Computed values

Compound & Case & Method & Remark & log10 of the site-normalised net rate (s⁻¹) at 150 °C, parallel reactions not considered & log10 of the site-normalised net rate (s⁻¹) at 250 °C, parallel reactions not considered & log10 of the site-normalised net rate (s⁻¹) at 350 °C, parallel reactions not considered & log10 of the site-normalised net rate (s⁻¹) at 450 °C, parallel reactions not considered \\
\hline
methylated a-SiO2 representing SiOCH, with surface densities of 2.8 nm⁻² for Si-CH3 and 1.4 nm⁻² for OH & reaction triazole → C2H2N3* + H* (by N-H scission, opening one of the surface's Si-O bonds; triazole = 1,2,4-triazole), A = 1.45 nm², P = 10 Pa & transition-state theory on optB88-vdW//r2SCAN+rVV10 & r2SCAN+rVV10 missed its lab check on sticking probabilities; one patch of a glass that a learned potential made; the product can fall back, so it assumes a further step that takes 1 s; the slab may have a lower form; with estimated vibrations & -18.8 & -17.8 & -17.2 & -16.8 \\